RPBE run on B20 CoSi [P2_13], Al substitutional on Co (Al_Co) (remark: not checked against measurements) finished: minimum principal component of the elastic dipole tensor (positive = expansive) = 8.2 eV, middle principal value of the elastic dipole tensor Pij (positive = expands the crystal) = 8.2 eV, maximum eigenvalue of the elastic dipole tensor Pij (positive = expansive) = 11.5 eV
r²SCAN run on sapphire (Al2O3), C-N pair (C_Al–N_O), energetically preferred configuration in each charge state (remark: not checked against measurements) finished: minimum principal component of the elastic dipole tensor for q = 0 (positive = expansive) = -4.5 eV, intermediate eigenvalue of the elastic dipole tensor in charge state 0 (positive for lattice expansion) = -2.0 eV, P1 in the 0 charge state (elastic dipole principal values ordered P1 ≥ P2 ≥ P3, positive for dilatation of the crystal) = 9.8 eV
RPBE run on C54 TiSi2 [Fddd], Hf substitutional on Ti (Hf_Ti) (remark: not checked against measurements) finished: minimum principal component of the elastic dipole tensor (positive = expansive) = 4.7 eV, middle principal value of the elastic dipole tensor Pij (positive = expands the crystal) = 5.9 eV, maximum eigenvalue of the elastic dipole tensor Pij (positive = expansive) = 6.3 eV
HSE06 run on c-In2O3, Zn interstitial defect (Zn_i), most stable configuration on the diffusion path (remark: not checked against measurements) finished: lowest of the three principal elastic dipole components, charge +2, Fermi level pinned to the VBM (positive = lattice dilation) = 7.4 eV, second-largest principal value of the elastic dipole tensor Pij at q = +2 with the Fermi level at the valence band edge (positive sign for expansion) = 7.4 eV, largest principal value of the elastic dipole tensor in charge state +2 with the Fermi level at the VBM (positive for lattice expansion) = 11.6 eV
r²SCAN run on 4H-SiC, O-vacancy pair (O_C–Vac_C), most stable configuration on the diffusion path (remark: a rival form or path lies close; not checked against measurements) finished: minimum principal component of the elastic dipole tensor for q = 0 (positive = expansive) = -22.7 eV, intermediate eigenvalue of the elastic dipole tensor in charge state 0 (positive for lattice expansion) = 4.3 eV, P1 in the 0 charge state (elastic dipole principal values ordered P1 ≥ P2 ≥ P3, positive for dilatation of the crystal) = 13.0 eV
HSE06 run on C [Fd-3m], In–vacancy pair (In_C–Vac_C), most stable configuration on the diffusion path (remark: the same calculation in r2SCAN missed its lab check) finished: lowest of the three principal elastic dipole components, charge +1, Fermi level pinned to the VBM (positive = lattice dilation) = 2.6 eV, second-largest principal value of the elastic dipole tensor Pij at q = +1 with the Fermi level at the valence band edge (positive sign for expansion) = 38.3 eV, largest principal value of the elastic dipole tensor in charge state +1 with the Fermi level at the VBM (positive for lattice expansion) = 38.3 eV
DD-r2SCAN run on monoclinic HfO2, Si-vacancy pair (Si_Hf–Vac_O), energetically preferred configuration in each charge state (remark: the supercell may bias an open shell's anisotropy; not checked against measurements) finished: lowest of the three principal elastic dipole components, charge -1, Fermi level pinned to the VBM (positive = lattice dilation) = -2.3 eV, second-largest principal value of the elastic dipole tensor Pij at q = -1 with the Fermi level at the valence band edge (positive sign for expansion) = 4.4 eV, largest principal value of the elastic dipole tensor in charge state -1 with the Fermi level at the VBM (positive for lattice expansion) = 9.8 eV
DD-r2SCAN run on diamond cubic Si, Sn-C pair (Sn_Si–C_i), energetically preferred configuration in each charge state finished: lowest of the three principal elastic dipole components, charge -1, Fermi level pinned to the VBM (positive = lattice dilation) = 1.5 eV, second-largest principal value of the elastic dipole tensor Pij at q = -1 with the Fermi level at the valence band edge (positive sign for expansion) = 9.6 eV, largest principal value of the elastic dipole tensor in charge state -1 with the Fermi level at the VBM (positive for lattice expansion) = 22.6 eV
DD-r2SCAN run on β-Si3N4 [P6_3/m], vanadium substitutional on Si, energetically preferred configuration in each charge state (remark: not checked against measurements) finished: lowest of the three principal elastic dipole components, charge +1, Fermi level pinned to the VBM (positive = lattice dilation) = 4.5 eV, second-largest principal value of the elastic dipole tensor Pij at q = +1 with the Fermi level at the valence band edge (positive sign for expansion) = 6.6 eV, largest principal value of the elastic dipole tensor in charge state +1 with the Fermi level at the VBM (positive for lattice expansion) = 7.4 eV
DD-r2SCAN run on hexagonal La2O3 [P-3m1], interstitial O next to interstitial O, in its lowest form at each charge (remark: not checked against measurements) finished: lowest of the three principal elastic dipole components, charge -4, Fermi level pinned to the VBM (positive = lattice dilation) = 19.7 eV, second-largest principal value of the elastic dipole tensor Pij at q = -4 with the Fermi level at the valence band edge (positive sign for expansion) = 23.7 eV, largest principal value of the elastic dipole tensor in charge state -4 with the Fermi level at the VBM (positive for lattice expansion) = 33.6 eV
HSE06 run on Si2N2O [Cmc21], C on N's site, in its lowest form at each charge (remark: not checked against measurements) finished: lowest of the three principal elastic dipole components, charge -1, Fermi level pinned to the VBM (positive = lattice dilation) = 3.0 eV, second-largest principal value of the elastic dipole tensor Pij at q = -1 with the Fermi level at the valence band edge (positive sign for expansion) = 7.2 eV, largest principal value of the elastic dipole tensor in charge state -1 with the Fermi level at the VBM (positive for lattice expansion) = 9.0 eV
PBEsol run on rutile GeO2, Si interstitial defect (Si_i), most stable configuration on the diffusion path (remark: not checked against measurements) finished: lowest of the three principal elastic dipole components, charge +4, Fermi level pinned to the VBM (positive = lattice dilation) = 19.1 eV, second-largest principal value of the elastic dipole tensor Pij at q = +4 with the Fermi level at the valence band edge (positive sign for expansion) = 23.5 eV, largest principal value of the elastic dipole tensor in charge state +4 with the Fermi level at the VBM (positive for lattice expansion) = 37.3 eV